Relaxed structures from a DFT study of Cu on Zn's site at the S core of the 30° Shockley partial in ZnS (F-43m)

They can include metastable forms and reference structures, such as a clean host or a free molecule. Learned potentials proposed many of the starting structures, and made any amorphous part.

The defect in the dipole's cell (CuS288Zn287, charge -1), relaxed in r2SCAN:
576
Lattice="20.4859 -18.6917 0.9476 19.2474 18.6917 -1.1336 0 0 15.2456" pbc="T T T"
Zn 12.668 9.67 -0.459
Zn 25.905 9.785 -0.528
S 12.691 12.033 -0.459
S 25.9 12.08 -0.491
S 21.558 5.834 -0.361
Zn 17.109 6.579 -0.361
Zn 23.736 6.645 -0.422
S 17.103 8.921 -0.397
S 23.717 8.957 -0.441
Zn 19.305 9.711 -0.393
S 19.316 12.044 -0.374
Zn 14.913 12.793 -0.388
Zn 21.527 12.851 -0.408
Zn 21.614 3.509 -0.275
S 21.551 15.176 -0.335
Zn 17.185 15.932 -0.302
S 24.027 -0.404 -0.071
Zn 19.609 0.387 -0.086
Zn 26.153 0.441 -0.102
Zn 12.987 0.326 -0.012
S 22.008 -3.502 0.094
Zn 17.552 -2.726 0.094
Zn 24.198 -2.743 0.117
S 15.39 -3.514 0.168
S 28.75 -3.449 0.222
Zn 28.737 -5.839 0.31
S 13.262 -6.648 0.354
Zn 10.976 -2.731 0.382
Zn 30.99 -2.784 0.541
Zn 8.856 -5.783 0.555
S 8.817 -3.523 0.607
S 35.441 -3.55 0.627
Zn 4.547 -2.722 0.705
S 4.584 -0.377 0.846
S 31.178 -0.405 0.807
S 37.769 -0.416 0.758
Zn 35.607 0.38 0.802
Zn 9.058 0.299 0.871
Zn 2.435 0.402 0.913
S 35.744 2.709 0.983
Zn 4.837 3.511 1.093
Zn 31.469 3.603 1.113
S 9.319 2.676 1.214
S 31.447 5.894 1.182
Zn 29.254 0.626 1.318
S 29.254 2.869 1.349
Zn 7.122 6.585 1.252
S 11.561 5.757 1.415
Zn 27.022 6.697 1.356
S 27.013 8.992 1.368
Zn 24.823 12.886 1.418
Zn 11.561 3.356 1.459
S 24.856 5.857 1.481
Zn 13.762 6.537 1.495
Zn 20.434 6.612 1.542
S 13.777 8.901 1.455
S 20.417 8.94 1.512
Zn 15.985 9.678 1.505
Zn 22.613 9.748 1.468
S 16.008 12.026 1.519
S 22.615 12.066 1.494
Zn 18.222 12.815 1.534
S 16.123 2.708 1.609
S 22.74 2.718 1.64
Zn 18.302 3.487 1.636
Zn 24.887 3.547 1.559
S 18.246 5.823 1.551
S 18.259 15.154 1.599
Zn 20.483 15.958 1.573
S 20.737 -0.399 1.834
S 27.326 -0.388 1.832
Zn 16.315 0.372 1.824
Zn 22.896 0.395 1.817
S 14.177 -0.411 1.895
S 23.081 -15.945 2.027
S 18.689 -3.505 2.007
S 25.358 -3.492 2.042
Zn 20.867 -2.731 1.988
Zn 18.709 -15.175 2.059
S 18.762 -12.843 2.128
S 25.372 -12.826 2.121
Zn 20.973 -12.055 2.101
S 20.985 -9.717 2.121
Zn 23.192 -8.948 2.128
S 16.555 -6.616 2.147
S 23.185 -6.601 2.093
Zn 18.739 -5.832 2.091
Zn 25.39 -5.849 2.131
Zn 27.565 -2.757 2.09
Zn 14.248 -2.73 2.069
Zn 14.41 -12.037 2.211
S 14.39 -9.732 2.248
S 27.621 -9.737 2.195
Zn 16.581 -8.933 2.166
S 29.849 -6.615 2.233
Zn 29.837 -8.992 2.284
Zn 12.149 -5.858 2.269
S 12.123 -3.579 2.252
Zn 9.97 -8.923 2.392
S 9.954 -6.634 2.441
Zn 32.075 -5.893 2.389
S 32.111 -3.526 2.449
Zn 34.355 -2.778 2.535
Zn 7.825 -2.704 2.52
S 5.584 -3.497 2.63
S 7.843 -0.386 2.74
S 34.481 -0.428 2.697
Zn 32.354 0.424 2.736
Zn 38.883 0.39 2.671
S 1.314 -0.392 2.812
Zn 5.713 0.389 2.752
Zn 34.697 3.523 2.898
S 5.927 2.743 3.001
S 32.481 2.732 3.002
Zn 8.2 3.426 3.102
Zn 30.35 6.683 3.103
S 8.218 5.808 3.167
Zn 28.118 3.642 3.268
S 28.143 5.924 3.25
Zn 10.445 6.534 3.303
S 10.455 8.914 3.256
Zn 25.906 9.778 3.283
S 25.898 12.079 3.321
S 12.764 2.666 3.41
S 14.911 5.802 3.413
Zn 17.108 6.578 3.45
Zn 23.736 6.645 3.389
S 17.103 8.921 3.415
S 23.717 8.96 3.37
Zn 12.667 9.669 3.352
Zn 19.305 9.711 3.418
S 12.691 12.032 3.352
S 19.317 12.045 3.437
Zn 14.912 12.792 3.424
Zn 21.527 12.848 3.405
S 26.009 2.744 3.47
Zn 14.948 3.448 3.491
Zn 21.614 3.51 3.536
S 21.558 5.835 3.45
S 21.552 15.176 3.473
Zn 17.182 15.933 3.51
S 19.445 2.716 3.556
S 10.941 -0.547 3.717
S 17.453 -0.399 3.746
S 24.027 -0.404 3.74
Zn 19.61 0.387 3.726
Zn 26.153 0.441 3.709
Zn 12.992 0.322 3.793
Zn 22 -15.172 3.935
S 22.008 -3.502 3.906
Zn 17.555 -2.726 3.905
Zn 24.198 -2.743 3.928
S 19.777 -15.964 3.959
S 22.06 -12.829 4.005
Zn 17.682 -12.051 4.04
Zn 24.28 -12.061 4.024
S 24.301 -9.709 4.038
Zn 19.88 -8.942 4.027
S 19.862 -6.609 3.999
S 26.524 -6.596 4.048
Zn 22.056 -5.841 3.991
S 15.393 -3.515 3.98
S 28.75 -3.449 4.033
S 15.478 -12.851 4.106
S 17.681 -9.726 4.067
Zn 26.519 -8.962 4.092
Zn 15.434 -5.829 4.056
Zn 28.737 -5.839 4.122
Zn 13.285 -8.949 4.163
S 13.265 -6.652 4.166
Zn 11.031 -2.74 4.195
S 11.081 -9.715 4.283
Zn 8.86 -5.827 4.359
S 8.836 -3.537 4.448
S 35.44 -3.55 4.439
Zn 30.99 -2.784 4.352
Zn 4.529 -2.709 4.543
S 31.178 -0.405 4.619
S 37.769 -0.415 4.569
Zn 35.606 0.38 4.614
S 4.582 -0.373 4.661
Zn 9.119 0.299 4.746
Zn 2.427 0.406 4.724
S 35.743 2.709 4.794
Zn 4.838 3.508 4.904
Zn 31.47 3.602 4.925
S 9.322 2.674 5.026
S 31.447 5.892 4.993
Zn 29.254 0.626 5.13
Zn 7.122 6.584 5.065
S 29.254 2.869 5.161
S 11.561 5.757 5.227
Zn 27.023 6.697 5.168
S 27.013 8.993 5.179
Zn 24.82 12.877 5.24
Zn 11.568 3.36 5.273
S 24.856 5.858 5.293
Zn 13.763 6.537 5.307
S 13.777 8.901 5.266
S 20.416 8.94 5.323
Zn 15.985 9.677 5.317
Zn 22.612 9.745 5.282
S 16.009 12.026 5.33
S 22.613 12.065 5.307
Zn 18.223 12.815 5.346
S 16.122 2.707 5.42
Zn 18.301 3.486 5.447
Zn 24.887 3.548 5.37
S 18.245 5.822 5.363
Zn 20.433 6.611 5.354
S 18.261 15.154 5.409
Zn 20.482 15.959 5.388
S 22.74 2.718 5.451
S 20.738 -0.399 5.646
S 27.326 -0.388 5.644
Zn 16.314 0.372 5.635
Zn 22.896 0.396 5.629
S 14.174 -0.412 5.706
S 23.081 -15.945 5.838
S 18.69 -3.505 5.819
Zn 20.868 -2.731 5.799
Zn 18.708 -15.174 5.87
S 18.761 -12.843 5.94
S 25.373 -12.83 5.931
Zn 20.971 -12.055 5.913
S 20.985 -9.717 5.933
Zn 23.191 -8.947 5.94
S 23.185 -6.601 5.904
Zn 18.74 -5.832 5.902
Zn 25.389 -5.849 5.942
S 25.358 -3.491 5.853
Zn 27.565 -2.757 5.901
Zn 14.255 -2.73 5.882
Zn 14.411 -12.037 6.023
S 27.621 -9.738 6.006
Zn 16.582 -8.934 5.978
S 16.556 -6.616 5.96
S 29.849 -6.616 6.045
S 14.391 -9.733 6.06
Zn 29.837 -8.993 6.096
Zn 12.157 -5.866 6.081
S 12.127 -3.585 6.071
Zn 9.971 -8.926 6.202
Zn 32.075 -5.893 6.201
S 9.955 -6.632 6.251
S 32.11 -3.526 6.26
Zn 34.353 -2.778 6.346
S 5.578 -3.502 6.445
Zn 7.801 -2.694 6.373
S 34.48 -0.428 6.508
Zn 32.353 0.424 6.547
Zn 38.881 0.39 6.483
S 1.314 -0.392 6.623
S 7.839 -0.385 6.556
Zn 5.71 0.398 6.572
Zn 34.697 3.523 6.71
S 5.929 2.746 6.813
S 32.481 2.732 6.814
Zn 8.204 3.425 6.92
Zn 30.35 6.682 6.914
S 8.219 5.806 6.979
Zn 28.118 3.643 7.079
S 28.143 5.925 7.062
Zn 10.445 6.534 7.116
S 10.455 8.914 7.067
Zn 25.907 9.777 7.098
S 25.898 12.078 7.137
S 12.765 2.666 7.223
S 14.911 5.802 7.224
Zn 23.736 6.645 7.202
S 17.102 8.92 7.226
S 23.716 8.959 7.183
Zn 12.668 9.669 7.164
Zn 19.305 9.711 7.231
S 12.691 12.032 7.163
S 19.317 12.044 7.248
Zn 14.912 12.792 7.235
Zn 21.527 12.848 7.223
S 26.009 2.744 7.281
Zn 14.949 3.448 7.304
Zn 21.614 3.51 7.348
S 21.558 5.835 7.262
Zn 17.108 6.578 7.262
S 21.552 15.176 7.284
Zn 17.182 15.933 7.321
S 19.445 2.716 7.367
S 10.934 -0.544 7.516
Zn 19.609 0.387 7.537
Zn 26.153 0.441 7.521
S 17.451 -0.399 7.557
S 24.028 -0.404 7.551
Zn 12.99 0.321 7.607
Zn 22 -15.171 7.747
S 22.008 -3.502 7.717
Zn 17.556 -2.726 7.717
Zn 24.198 -2.743 7.74
S 19.777 -15.964 7.77
S 22.06 -12.829 7.816
Zn 24.281 -12.062 7.835
S 24.301 -9.711 7.849
Zn 19.879 -8.941 7.839
S 19.862 -6.609 7.811
Zn 22.056 -5.84 7.803
S 15.393 -3.515 7.793
S 28.75 -3.449 7.845
S 15.478 -12.851 7.919
Zn 17.681 -12.051 7.852
S 17.681 -9.726 7.879
Zn 26.518 -8.962 7.903
S 26.524 -6.596 7.859
Zn 15.435 -5.829 7.869
Zn 28.736 -5.839 7.933
Zn 13.286 -8.949 7.976
S 13.266 -6.652 7.98
Zn 11.03 -2.736 8.015
S 11.081 -9.715 8.093
Zn 8.861 -5.829 8.178
S 35.44 -3.55 8.249
Zn 30.99 -2.784 8.164
S 8.838 -3.54 8.257
Zn 4.527 -2.709 8.373
S 31.177 -0.405 8.43
S 37.768 -0.415 8.38
Zn 35.606 0.38 8.425
S 4.582 -0.374 8.473
Zn 2.427 0.406 8.539
Zn 9.136 0.294 8.595
S 35.743 2.709 8.606
Zn 4.84 3.507 8.721
Zn 31.469 3.604 8.737
S 9.326 2.674 8.841
S 31.446 5.894 8.806
Zn 29.254 0.627 8.941
Zn 7.123 6.583 8.878
S 29.254 2.87 8.972
S 11.561 5.759 9.039
Zn 27.022 6.698 8.98
S 27.013 8.993 8.992
Zn 11.571 3.362 9.089
S 24.856 5.857 9.104
Zn 13.764 6.538 9.119
S 13.777 8.901 9.077
S 20.416 8.939 9.135
Zn 15.985 9.678 9.129
Zn 22.612 9.746 9.096
S 16.008 12.026 9.141
S 22.614 12.065 9.12
Zn 24.823 12.881 9.064
S 16.122 2.707 9.232
Zn 24.887 3.547 9.181
S 18.245 5.822 9.174
Zn 20.433 6.611 9.165
Zn 18.223 12.815 9.159
S 18.259 15.153 9.219
Zn 20.483 15.958 9.203
S 22.739 2.718 9.262
Zn 18.301 3.486 9.259
Zn 16.31 0.372 9.447
Zn 22.896 0.395 9.44
S 14.17 -0.41 9.519
S 20.737 -0.399 9.457
S 27.326 -0.388 9.455
S 23.082 -15.944 9.649
S 18.69 -3.505 9.631
Zn 20.867 -2.731 9.611
Zn 18.708 -15.175 9.682
S 25.373 -12.83 9.741
Zn 20.971 -12.055 9.725
S 20.985 -9.717 9.744
S 23.185 -6.601 9.716
Zn 18.739 -5.832 9.715
S 25.358 -3.491 9.665
Zn 27.565 -2.757 9.713
Zn 14.251 -2.729 9.695
S 18.761 -12.843 9.751
Zn 14.41 -12.036 9.835
S 27.621 -9.739 9.817
Zn 16.581 -8.932 9.79
Zn 23.191 -8.947 9.751
S 16.555 -6.615 9.773
Zn 25.389 -5.849 9.754
S 14.39 -9.732 9.873
Zn 29.837 -8.993 9.907
S 29.849 -6.615 9.856
Zn 12.151 -5.859 9.893
S 12.125 -3.578 9.884
Zn 9.971 -8.924 10.014
Zn 32.075 -5.893 10.012
S 9.956 -6.635 10.062
S 32.111 -3.526 10.072
Zn 34.355 -2.778 10.158
Zn 7.816 -2.714 10.224
S 5.579 -3.503 10.261
S 34.481 -0.428 10.319
Zn 38.883 0.39 10.295
S 1.314 -0.392 10.435
S 7.837 -0.395 10.371
Zn 5.712 0.391 10.393
Zn 32.354 0.425 10.359
Zn 34.697 3.523 10.522
S 5.932 2.744 10.625
S 32.481 2.732 10.626
Zn 8.207 3.422 10.739
Zn 30.349 6.686 10.727
S 8.22 5.806 10.79
Zn 28.118 3.643 10.891
S 28.143 5.925 10.873
Zn 10.445 6.535 10.928
S 10.455 8.915 10.878
Zn 25.906 9.786 10.91
S 12.767 2.667 11.035
S 14.912 5.802 11.036
Zn 23.736 6.645 11.013
S 17.102 8.92 11.037
S 23.717 8.958 10.994
Zn 12.668 9.67 10.976
Zn 19.305 9.711 11.043
S 12.691 12.033 10.975
S 25.901 12.08 10.952
Zn 14.913 12.793 11.047
Zn 21.527 12.851 11.037
S 26.009 2.744 11.092
Zn 14.95 3.449 11.116
S 21.558 5.834 11.073
Zn 17.108 6.578 11.073
S 19.316 12.043 11.059
S 21.55 15.175 11.093
Zn 17.185 15.932 11.133
S 19.445 2.715 11.178
Zn 21.614 3.509 11.159
S 10.924 -0.537 11.326
Zn 19.609 0.387 11.348
Zn 26.153 0.441 11.332
S 17.451 -0.399 11.367
S 24.027 -0.404 11.363
Zn 12.978 0.319 11.423
S 22.008 -3.502 11.529
Zn 17.553 -2.726 11.529
S 19.777 -15.964 11.581
Zn 22 -15.172 11.56
S 22.06 -12.829 11.626
Zn 24.281 -12.061 11.646
S 19.862 -6.609 11.622
Zn 22.056 -5.841 11.615
S 15.39 -3.513 11.606
Zn 24.198 -2.743 11.551
S 15.478 -12.851 11.73
Zn 17.682 -12.051 11.664
S 17.681 -9.726 11.69
S 24.301 -9.71 11.659
Zn 26.519 -8.962 11.714
Zn 19.879 -8.941 11.651
S 26.525 -6.596 11.67
Zn 15.43 -5.826 11.681
Zn 28.737 -5.839 11.744
S 28.75 -3.449 11.656
Zn 13.282 -8.944 11.788
S 13.262 -6.648 11.792
Zn 10.979 -2.738 11.826
S 11.079 -9.711 11.908
Zn 8.859 -5.787 11.987
Zn 30.991 -2.784 11.975
S 8.825 -3.528 12.101
S 35.441 -3.55 12.061
Zn 4.547 -2.719 12.211
S 31.178 -0.405 12.241
S 37.769 -0.416 12.192
Zn 35.607 0.38 12.236
S 4.585 -0.376 12.288
Zn 9.12 0.271 12.431
Zn 2.436 0.402 12.35
S 35.744 2.709 12.417
Zn 4.839 3.508 12.53
Zn 31.469 3.604 12.548
S 31.446 5.894 12.617
S 9.33 2.677 12.653
Zn 7.122 6.585 12.688
Zn 29.254 0.626 12.752
S 29.254 2.869 12.784
S 11.563 5.763 12.85
Zn 27.022 6.699 12.791
S 27.013 8.993 12.803
Zn 11.566 3.365 12.897
S 24.856 5.857 12.915
Zn 13.765 6.54 12.93
S 13.778 8.903 12.889
S 20.414 8.936 12.946
Zn 15.986 9.679 12.94
Zn 22.61 9.746 12.905
S 22.611 12.059 12.931
Zn 24.817 12.918 12.865
S 16.123 2.708 13.043
Zn 24.887 3.547 12.993
S 18.244 5.821 12.985
Zn 20.433 6.609 12.976
S 16.009 12.026 12.952
Zn 18.224 12.815 12.969
S 18.261 15.153 13.032
Zn 20.488 15.954 13.011
S 22.74 2.718 13.073
Zn 18.301 3.486 13.07
S 14.171 -0.408 13.329
S 20.737 -0.399 13.268
S 27.326 -0.388 13.267
Zn 16.31 0.372 13.257
Zn 22.896 0.395 13.251
S 18.69 -3.505 13.442
Zn 20.867 -2.731 13.422
S 23.081 -15.945 13.46
Zn 18.709 -15.175 13.494
Zn 20.973 -12.055 13.536
S 23.185 -6.601 13.527
Zn 18.738 -5.832 13.526
S 25.358 -3.491 13.476
Zn 27.565 -2.758 13.524
Zn 14.24 -2.727 13.506
S 18.762 -12.843 13.562
S 25.373 -12.828 13.551
Zn 14.41 -12.036 13.646
S 20.986 -9.717 13.555
S 27.621 -9.737 13.628
Zn 16.58 -8.932 13.601
Zn 23.192 -8.947 13.562
S 16.555 -6.615 13.583
Zn 25.39 -5.849 13.565
S 14.39 -9.732 13.683
Zn 29.838 -8.992 13.719
S 29.849 -6.615 13.667
Zn 12.141 -5.85 13.704
S 12.116 -3.572 13.692
Zn 9.967 -8.911 13.827
Zn 32.075 -5.893 13.823
S 9.949 -6.625 13.877
S 32.111 -3.526 13.883
Zn 34.355 -2.778 13.969
Cu 7.775 -2.702 13.986
S 5.608 -3.496 14.069
S 34.481 -0.428 14.131
Zn 38.885 0.389 14.106
S 1.315 -0.394 14.246
S 7.832 -0.415 14.185
Zn 5.739 0.396 14.196
Zn 32.354 0.424 14.17
Zn 34.697 3.523 14.332
S 32.481 2.732 14.437
S 5.926 2.757 14.437
Zn 8.2 3.426 14.539
Zn 30.349 6.686 14.537
S 8.219 5.812 14.6
Zn 28.118 3.643 14.702
S 28.143 5.924 14.685
Zn 10.445 6.535 14.739
S 10.455 8.916 14.69
S 12.768 2.672 14.845
S 14.913 5.804 14.847
S 26.009 2.744 14.904
Zn 14.95 3.451 14.927
S 19.445 2.715 14.99
S 10.939 -0.53 15.157
S 17.451 -0.399 15.178
S 19.778 -15.965 15.392
Zn 22.002 -15.173 15.37
S 22.061 -12.83 15.438
S 19.862 -6.61 15.433
Zn 22.056 -5.841 15.426
S 15.478 -12.851 15.541
Zn 17.682 -12.051 15.475
Zn 24.282 -12.063 15.457
S 17.681 -9.726 15.501
S 24.302 -9.711 15.471
Zn 26.519 -8.962 15.526
Zn 19.88 -8.942 15.462
S 26.525 -6.596 15.482
Zn 15.43 -5.827 15.49
Zn 13.283 -8.944 15.598
S 11.079 -9.711 15.716
